First-principles data

## bare (010) surface of β-Ga2O3 in a reconstructed form, recoil ejection of O from the surface, single trajectory, 9.368 eV given to the O on top of the slab (2 O-Ga bonds to the surface), directed 50° off the outward normal along a random unobstructed azimuth, 1.37 nm² lateral cell, 0 K
r²SCAN molecular dynamics results
normal component of the O kinetic energy after 7.97 fs: 3.08 eV
normal component of the O kinetic energy after 17.2 fs: 2.18 eV
normal component of the O kinetic energy after 27.83 fs: 1.27 eV
normal component of the O kinetic energy after 43.35 fs: 0.58 eV
normal component of the O kinetic energy after 66.94 fs: 0.30 eV

## O/Ge(100) at a coverage of 0.8 nm⁻² (substrate initially bare with p(2×2) buckled dimers), recoil ejection of O from the surface, single recoil event of 7.036 eV, outermost O knocked outward at 0° to the surface normal, 2 O-Ge bonds to the substrate, 1.28 nm² supercell at 0 K
r²SCAN molecular dynamics results
normal component of the O kinetic energy after 5.98 fs: 6.03 eV
normal component of the O kinetic energy after 12.84 fs: 3.90 eV
normal component of the O kinetic energy after 20.2 fs: 2.15 eV
normal component of the O kinetic energy after 32.3 fs: 1.24 eV
normal component of the O kinetic energy after 47.17 fs: 0.85 eV
normal component of the O kinetic energy after 64.37 fs: 0.61 eV

## rearranged form of bare monoclinic ZrO2(001), recoil ejection of O from the surface, kick along the outward normal to the O atom, which has 2 O-Zr bonds to the surface and is outermost, 1.07 nm² cell at 0 K, one trajectory after a recoil of 10.22 eV
r²SCAN molecular dynamics results
normal component of the O kinetic energy after 67.15 fs: 0.71 eV
normal component of the O kinetic energy after 84.96 fs: 0.59 eV